Calculated properties

2H-LiTaS2 (P6_3/mmc), metal: Li
functional: r²SCAN
reduction potential vs. Li: 1.09 V
Li capacity of the first reduction step: 319 mAh/g
oxidative stability limit versus lithium: 1.74 V
theoretical Li capacity of the first oxidation plateau: 35 mAh/g

Ba3Mn2O8 (R-3m), metal: Li
functional: r2SCAN+U
reduction potential vs. Li: 3.11 V
Li capacity of the first reduction step: 27 mAh/g